* NaMnO2 (sodium manganese(III) oxide) (#141): r2SCAN+U computed least direct gap 1.95 eV